DFT results

Formula & Functional & Remark & Result \\
\hline
amorphous Ge19Te72S9 & r2SCAN+rVV10 & a learned potential made the glass & mass density ρ_m 5.162 g/cm³; modulus of elasticity 16.7 GPa; average atomic coordination 2.49; avg. bond length 2.655 Å; formation energy 0.0376 eV/atom \\
amorphous Te-S-Ge (29 at.% S and 26 at.% Ge, balance Te) & r2SCAN+rVV10 & a learned potential made the glass & mass density ρ_m 4.496 g/cm³; modulus of elasticity 20.3 GPa; average atomic coordination 2.58; avg. bond length 2.493 Å; formation energy -0.0867 eV/atom \\
amorphous Sb5Te59Se36 & r2SCAN+rVV10 & a learned potential made the glass & mass density ρ_m 5.354 g/cm³; modulus of elasticity 17.6 GPa; average atomic coordination 2.23; avg. bond length 2.693 Å; formation energy 0.0838 eV/atom \\
amorphous titanium bismuth niobium oxide (Bi/(Ti+Bi+Nb) = 0.4, Nb/(Ti+Bi+Nb) = 0.09) & r2SCAN+rVV10 & a learned potential made the glass & mass density ρ_m 6.362 g/cm³; modulus of elasticity 87.3 GPa; average cation coordination number 5.79; avg. bond length 2.115 Å; formation energy -2.58 eV/atom \\
amorphous silicon potassium aluminum oxide (K/(Si+K+Al) = 0.3, Al/(Si+K+Al) = 0.07) & r2SCAN+rVV10 & a learned potential made the glass & mass density ρ_m 2.366 g/cm³; modulus of elasticity 46.6 GPa; average cation coordination number 4.85; avg. bond length 2.168 Å; formation energy -2.87 eV/atom \\
amorphous YSiAlON (14.5 at.% Y, 12.9 at.% Si, 11.8 at.% Al, 51.7 at.% O and 9.1 at.% N) & r2SCAN+rVV10 & a learned potential made the glass & mass density ρ_m 3.854 g/cm³; modulus of elasticity 117 GPa; average cation coordination number 5.02; avg. bond length 2.024 Å; formation energy -3.09 eV/atom \\
amorphous SiYAlBON (17.8 at.% Si, 11.4 at.% Y, 6.7 at.% Al, 3.6 at.% B, 45.4 at.% O and 15.1 at.% N) & r2SCAN+rVV10 & a learned potential made the glass & mass density ρ_m 3.526 g/cm³; modulus of elasticity 111 GPa; average cation coordination number 4.67; avg. bond length 1.945 Å; formation energy -2.74 eV/atom \\
amorphous silicon boron phosphorus oxide (B/(Si+B+P) = 0.36, P/(Si+B+P) = 0.1) & r2SCAN+rVV10 & a learned potential made the glass & mass density ρ_m 2.120 g/cm³; modulus of elasticity 46.9 GPa; average cation coordination number 3.67; avg. bond length 1.536 Å; formation energy -2.73 eV/atom \\